Simulation summary

r2SCAN+rVV10 gives the Pt(111)/w-AlN(0001)/Pt(111) capacitor in short circuit (8 cation planes thick, fcc Pt strained to fit the film, abrupt single-domain model, with 1/3 N removed for each outermost cation at its top interface, polarized away from the top interface, at the interface that the polarization points toward) (remark: not checked against measurements; an electrode reconstructed) an areal density of contacts from the film's Al to the electrode's Pt of 20.0 per nm², a shortest length of contacts from the film's Al to the electrode's Pt of 2.50 Å and a mean length of contacts from the film's Al to the electrode's Pt of 2.69 Å.